First-principles data

Rb2CaH4 (I4/mmm) was studied in WC, where its computed smallest direct gap equals 3.166 eV.